Computed values

transition-state theory on optB88-vdW//r2SCAN+rVV10 predicts that the reaction [C4H9S]* + Ru(tmm)(CO)3 → [C4H9S]Ru(tmm)(CO)2* + CO (Ru(tmm)(CO)3 = tricarbonyl(trimethylenemethane)ruthenium) at a full inhibitor layer of butanethiol (bound by BuSH → C4H9S* + H*; 0.8 per nm²) on bare amorphous HfO2 substrate (A = 1.19 nm², P = 10 Pa) (remark: not checked against measurements; an unconfirmed saddle; one patch of a glass that a learned potential made; with estimated vibrations) has a log10 of the net rate per site in s⁻¹ at 150 °C, for this reaction in the absence of competing ones of -7.3, a log10 of the net rate per site in s⁻¹ at 250 °C, for this reaction in the absence of competing ones of -4.9 and a log10 of the net rate per site in s⁻¹ at 350 °C, for this reaction in the absence of competing ones of -4.1.